Calculated properties

With r2SCAN+rVV10, we obtain for the reaction O-Si(NCO)3* + H2O → O-Si(NCO)2(OH)* + HNCO (co-reactant's ligand exchange; following O-H* + Si(NCO)4 → O-Si(NCO)3* + HNCO; the grafted Si is bonded to one O of the surface) on OH-functionalized amorphous SiO2 (4.1 groups/nm²) (1.45 nm² cell) (remark: one patch of a glass that a learned potential made) a post-reaction HOMO level of the slab relative to E_vac (any gaseous by-product removed) of -8.06 eV, a slab LUMO energy relative to vacuum after the reaction step (any gaseous product removed) of -1.75 eV and a reaction-induced change in the cell's outward surface dipole, with any gaseous byproduct removed, relative to the surface before the step of 0.22 e Å.